## lead sulfide PbS2 (I4/mcm, tetragonal), (100) surface, 9.1 Å thick film
PBE results
electron affinity χ: 4.43 eV

## indium aluminum arsenide In2AlAs3 (I-4m2, tetragonal), (100) surface, 6.3 Å thick film
HSE06@PBE results
electron affinity χ: 4.42 eV

## ZnSiN2 (P3m1, trigonal), (11-20) surface, 4.6 Å thick film
revPBE+D3(BJ) results
electron affinity χ: 4.26 eV

## rhombohedral LaOF (R-3m), (0001) surface, 6.7 Å film
r2SCAN results
electron affinity χ: 1.11 eV

## manganese bismuth telluride MnBi2Te4 (R-3m, rhombohedral), isolated sheet, 2-layer
optB88-vdW results
electron affinity χ: 4.22 eV

## monoclinic HfO2 (P21/c), (001) surface, 5.3 Å film
HSE06@PBE results
electron affinity χ: 2.28 eV
experiment: HfO2 (phase not stated): electron affinity 2.7 eV

## ordered Sn0.5Ge0.5 (P63mc, hexagonal), (10-10) surface, film thickness: 7.5 Å, termination: H
PBEsol results
electron affinity χ: 3.73 eV

## ordered CrOBr0.5Cl0.5, isolated sheet
revPBE results
electron affinity χ: 4.63 eV

## Ba2Li2CS (P-6m2), (11-20) surface, 8.3 Å film
r2SCAN results
electron affinity χ: 1.97 eV

## InGaP2 (Pmn21), (100) surface, 4.0 Å film
LDA results
electron affinity χ: 3.97 eV

## ordered SnS1.5Se0.5 (Cm, monoclinic), isolated sheet, 1L
PBE+D3 results
remark: doubtful
electron affinity χ: 5.34 eV

## yttrium aluminum nitride Y3AlN4 (R-3m, rhombohedral), (11-20) surface, 6.7 Å thick film
HSEsol results
electron affinity χ: 1.62 eV

## ordered In0.5Ga0.5As (P3m1, trigonal), (11-20) surface, 8.4 Å thick film
HSE03 results
electron affinity χ: 3.81 eV

## ordered Sc0.5Al0.5N (P3m1, trigonal), (11-20) surface, 10.0 Å thick film
TPSS results
electron affinity χ: 1.85 eV

## TiO2 (Pnma), (001) surface, 13.5 Å film
PBEsol results
electron affinity χ: 4.02 eV
experiment: TiO2 (phase not stated): electron affinity 4.2 eV (approximate, solar cell photoanode)

## quartz (SiO2) (P3121, trigonal), (0001) surface, 9.2 Å thick film
PBEsol results
electron affinity χ: 4.78 eV
experiment: SiO2 (phase not stated): electron affinity 0.9 eV

## Sb2Se2Te (R3m, rhombohedral), isolated sheet, 1L
LDA results
remark: doubtful
electron affinity χ: 4.43 eV

## zinc-blende CdO, (110) surface, 9.0 Å thick film
r2SCAN results
electron affinity χ: 5.09 eV

## Ga3Te2Se, isolated sheet
r2SCAN results
electron affinity χ: 3.39 eV

## BaCdSbF (P4/nmm, tetragonal), (100) surface, 4.6 Å thick film
PBEsol results
electron affinity χ: 2.92 eV

## BN, point defect Ge(N) in a sheet, 1 in every 16 substituted
LDA results
remark: doubtful
electron affinity χ: 4.89 eV

## 2H-WTe2 (P63/mmc, hexagonal), isolated sheet, 2-layer
MS2 results
electron affinity χ: 3.71 eV

## cobalt chloride CoCl2, isolated sheet
PW91 results
electron affinity χ: 5.88 eV

## Ge2SbInS5 (P3m1, trigonal), isolated sheet, 1L
rVV10 results
remark: doubtful
electron affinity χ: 4.83 eV